{"formula": "tetragonal intermetallic Zr2Al", "sg": "I4/mcm, #140", "case": "monocrystalline with (100) top facet, current flow along [001], zero surface specularity", "xc": "r2SCAN + a Boltzmann size-effect model", "remark": "not checked against measurements; its bulk resistivity comes from a calculation that missed its lab check", "295 K resistivity of a 5 nm-thick film [μΩ cm]": 37.3, "295 K resistivity of a 10 nm-thick film [μΩ cm]": 34.4, "295 K resistivity of a 20 nm-thick film [μΩ cm]": 33.0}
{"formula": "Ni3Sb", "sg": "Pmmn", "case": "(110) top surface, current along [001], single crystal with fully diffuse surfaces, with the a axis shorter than b", "xc": "r2SCAN + a Boltzmann size-effect model", "remark": "not checked against measurements; its bulk resistivity comes from a calculation that missed its lab check", "295 K resistivity of a 5 nm-thick film [μΩ cm]": 20.6, "295 K resistivity of a 10 nm-thick film [μΩ cm]": 16.0, "295 K resistivity of a 20 nm-thick film [μΩ cm]": 13.6}
{"formula": "tetragonal copper arsenide (Cu2As)", "sg": "P4/nmm, #129", "case": "Fuchs–Sondheimer p = 0, no grain-boundary scattering, averaged over orientations", "xc": "PBEsol + a Boltzmann size-effect model", "remark": "not checked against measurements; its bulk resistivity comes from a calculation that missed its lab check", "295 K resistivity of a 5 nm-thick film [μΩ cm]": 22.8, "295 K resistivity of a 10 nm-thick film [μΩ cm]": 17.9, "295 K resistivity of a 20 nm-thick film [μΩ cm]": 15.3, "295 K resistivity of a 50 nm-thick film [μΩ cm]": 13.8}
{"formula": "TiSi2-type Ge2Ti", "case": "upper face (110), I parallel to the (110) plane and ⊥ [1-10], single grain, diffuse surfaces (p = 0), lattice axes ordered a < b < c", "xc": "r2SCAN + a Boltzmann size-effect model", "remark": "not checked against measurements; its bulk resistivity comes from a calculation that missed its lab check", "295 K resistivity of a 5 nm-thick film [μΩ cm]": 30.3, "295 K resistivity of a 10 nm-thick film [μΩ cm]": 21.9, "295 K resistivity of a 20 nm-thick film [μΩ cm]": 17.6}
{"formula": "tetragonal intermetallic Au2Be", "sg": "I4/mmm, #139", "case": "monocrystalline with (111) top facet, current flow along [1-10], zero surface specularity", "xc": "r2SCAN + a Boltzmann size-effect model", "remark": "not checked against measurements; its bulk resistivity comes from a calculation that missed its lab check", "295 K resistivity of a 5 nm-thick film [μΩ cm]": 16.6, "295 K resistivity of a 10 nm-thick film [μΩ cm]": 12.4, "295 K resistivity of a 20 nm-thick film [μΩ cm]": 10.2}
{"formula": "orthorhombic titanium boride (Ti3B4)", "sg": "Immm, #71", "case": "monocrystalline with (010) top facet, current flow along [100], zero surface specularity", "xc": "r2SCAN + a Boltzmann size-effect model", "remark": "not checked against measurements; its bulk resistivity comes from a calculation that missed its lab check", "295 K resistivity of a 5 nm-thick film [μΩ cm]": 14.0, "295 K resistivity of a 10 nm-thick film [μΩ cm]": 11.2, "295 K resistivity of a 20 nm-thick film [μΩ cm]": 9.67}
{"formula": "B19 IrW", "case": "monocrystalline with (110) top facet, current flow in the plane of that facet and normal to [001], zero surface specularity", "xc": "r2SCAN + a Boltzmann size-effect model", "remark": "not checked against measurements; its bulk resistivity comes from a calculation that missed its lab check", "295 K resistivity of a 5 nm-thick film [μΩ cm]": 19.6, "295 K resistivity of a 10 nm-thick film [μΩ cm]": 15.6, "295 K resistivity of a 20 nm-thick film [μΩ cm]": 13.6}
{"formula": "CaF2-type NiSi2", "case": "Fuchs–Sondheimer p = 0, no grain-boundary scattering, averaged over orientations", "xc": "r2SCAN + a Boltzmann size-effect model", "remark": "not checked against measurements; its bulk resistivity comes from a calculation that missed its lab check", "295 K resistivity of a 5 nm-thick film [μΩ cm]": 25.5, "295 K resistivity of a 10 nm-thick film [μΩ cm]": 18.7, "295 K resistivity of a 20 nm-thick film [μΩ cm]": 15.1, "295 K resistivity of a 50 nm-thick film [μΩ cm]": 12.8}
{"formula": "Ru2Si", "sg": "Pnma", "case": "(111) top surface, current along [1-10], single crystal with fully diffuse surfaces", "xc": "r2SCAN + a Boltzmann size-effect model", "remark": "not checked against measurements; its bulk resistivity comes from a calculation that missed its lab check", "295 K resistivity of a 5 nm-thick film [μΩ cm]": 59.1, "295 K resistivity of a 10 nm-thick film [μΩ cm]": 52.5, "295 K resistivity of a 20 nm-thick film [μΩ cm]": 49.0}
{"formula": "hexagonal intermetallic LiIr", "sg": "P-6m2, #187", "case": "monocrystalline with (10-10) top facet, current flow along [-12-10], zero surface specularity", "xc": "r2SCAN + a Boltzmann size-effect model", "remark": "not checked against measurements; its bulk resistivity comes from a calculation that missed its lab check", "295 K resistivity of a 5 nm-thick film [μΩ cm]": 11.0, "295 K resistivity of a 10 nm-thick film [μΩ cm]": 8.98, "295 K resistivity of a 20 nm-thick film [μΩ cm]": 7.71}
{"formula": "HfNi2Si2", "sg": "I4/mmm", "case": "(110) top surface, current along [1-10], single crystal with fully diffuse surfaces", "xc": "r2SCAN + a Boltzmann size-effect model", "remark": "not checked against measurements; its bulk resistivity comes from a calculation that missed its lab check", "295 K resistivity of a 5 nm-thick film [μΩ cm]": 23.6, "295 K resistivity of a 10 nm-thick film [μΩ cm]": 19.6, "295 K resistivity of a 20 nm-thick film [μΩ cm]": 17.4}
{"formula": "B27-BTi", "case": "monocrystalline with (001) top facet, current flow along [010], zero surface specularity", "xc": "r2SCAN + a Boltzmann size-effect model", "remark": "not checked against measurements; its bulk resistivity comes from a calculation that missed its lab check", "295 K resistivity of a 5 nm-thick film [μΩ cm]": 13.6, "295 K resistivity of a 10 nm-thick film [μΩ cm]": 11.5, "295 K resistivity of a 20 nm-thick film [μΩ cm]": 10.4}